ordered Hf0.5Zr0.5O2 [P-42_1m] / r²SCAN / mean atomic volume 12.7 Å^3/atom
ordered WS0.25Te1.75 [Pm] / DFT-LDA / CBM effective mass 0.47 mₑ